## CaLa<sub>3</sub>As<sub>3</sub>S [P-6m2, No. 187]
RPBE results
remark: doubtful: it includes the strain energy of another functional's geometry
formation enthalpy: -1.36 eV per atom